Calculated properties

orthorhombic RuHfSi (Pnma), (010) face, thickness t = 6.1 Å / HSE06 (remark: doubtful: it includes the strain energy of another functional's geometry) / surface energy 2.78 J/m2
tetragonal Co$_{5}$V$_{2}$Ta (I4/mmm), (100) face, thickness t = 3.6 Å / MACE-MPA-0 (machine-learned potential) / surface energy 2.46 J/m2
trigonal AlSiCN (P3m1), (11$\bar{2}$0) face, thickness t = 6.2 Å / r2SCAN / surface energy 2.62 J/m2
monoclinic IrV$_{9}$ (C2/m), (010) face, thickness t = 4.2 Å / SevenNet-0 (machine-learned potential) / surface energy 2.91 J/m2
ZrPd5Ag2 (I4/mmm), (100) surface, 10.1 Å film / r2SCAN / surface energy 1.60 J/m2
monoclinic AlGa$_{2}$AsSe$_{3}$ (Cm), (010) face, thickness t = 3.9 Å / r2SCAN+D3(BJ)-ATM / surface energy 0.49 J/m2
ScFe4Si2 (P42/mnm), (001) surface, 5.6 Å film / HSE06 (remark: doubtful: it includes the strain energy of another functional's geometry) / surface energy 1.65 J/m2
tetragonal ZrPdAs$_{2}$ (P4/nmm), (100) face, thickness t = 9.7 Å / rVV10 (remark: doubtful: it includes the strain energy of another functional's geometry) / surface energy 1.31 J/m2
CaCuAl (Pnma), (100) surface, 7.0 Å film / r2SCAN / surface energy 1.08 J/m2
tetragonal InRh$_{2}$La$_{2}$ (P4/mbm), (100) face, thickness t = 7.6 Å / HSE06 (remark: doubtful: it includes the strain energy of another functional's geometry) / surface energy 0.92 J/m2
TlCdSbCl6 (P312), (11-20) surface, 6.8 Å film / r2SCAN / surface energy 0.10 J/m2
monoclinic ordered AlP$_{0.8}$Sb$_{0.2}$ (Cm), (010) face, thickness t = 4.0 Å / PBEsol / surface energy 0.71 J/m2